crystal  system  method  remark  TS energy relative to separated reactants [eV]  transition-state energy relative to the adsorbed state [eV]  ΔE‡ shift of the TS level by the inhibitor (inhibited − uninhibited, best site on each) [eV]  ΔE, separated reactants → adsorbed products [eV]  overall reaction energy, separated reactants to separated products [eV]
non-crystalline SiO2 with 4.1 surface OH groups per square nanometer  reaction Ru(tmm)(CO)3 → Ru(tmm)(CO)2* + CO (Ru(tmm)(CO)3 = tricarbonyl(trimethylenemethane)ruthenium) at a full inhibitor layer of (dimethylamino)trimethylsilane (bound by SiMe3(NMe2) + H* → SiC3H9* + C2H7N; 2.8 per nm²), less one molecule per cell,, in-plane cell area 1.45 nm²  optB88-vdW//r2SCAN+rVV10  not checked against measurements; one patch of a glass that a learned potential made; the slab has a lower form  1.00  1.85  0.29  0.58  0.91